Simulation summary

## Sr$_3$Pt$_4$Ga$_2$ intermetallic in C2/m
r2SCAN results
avg. Bader charge (Sr): 1.40 e
avg. Bader charge (Pt): -1.25 e
avg. Bader charge (Ga): 0.42 e

## Ba$_5$P (barium phosphide) in C2/m
r2SCAN results
electronic density of states at the Fermi level N(E$_F$): 0.71 per eV per atom